{"formula": "YFe2Si2", "sg": "I4/mmm", "case": "neutral iron vacancy, Fe-rich chemical potentials", "xc": "r2SCAN", "formation energy [eV]": 1.74}
{"formula": "Pr3WO6(BO3)", "sg": "P63", "case": "neutral boron vacancy, B-rich chemical potentials", "xc": "r2SCAN", "formation energy [eV]": 9.31}
{"formula": "orthorhombic nickel germanide", "case": "neutral nickel vacancy, Ni-rich chemical potentials", "xc": "r2SCAN", "formation energy [eV]": 1.30}
{"formula": "Ba8HfTi7O24", "sg": "I4mm", "case": "neutral hafnium vacancy, Hf-rich chemical potentials", "xc": "r2SCAN", "formation energy [eV]": 14.85}
{"formula": "hafnium titanate", "sg": "P1", "case": "neutral hafnium vacancy, Wyckoff 1a, (x, y, z) = (0, 0, 0), Hf-rich chemical potentials", "xc": "r2SCAN", "formation energy [eV]": 15.27}
{"formula": "YPt5Al2", "sg": "I4/mmm", "case": "neutral platinum vacancy, Wyckoff position 2b (0, 0, 0.5), in the Pt-rich limit", "xc": "r2SCAN", "formation energy [eV]": 1.16}
{"formula": "Mg3IrO6", "sg": "R-3", "case": "neutral Mg vacancy, Mg-rich", "xc": "r2SCAN", "formation energy [eV]": 7.85}
{"formula": "LaCuSe2", "sg": "P21/c", "case": "neutral Se vacancy, site 4e at 0.41 0.11 0.72, Se-rich", "xc": "r2SCAN", "formation energy [eV]": 3.56}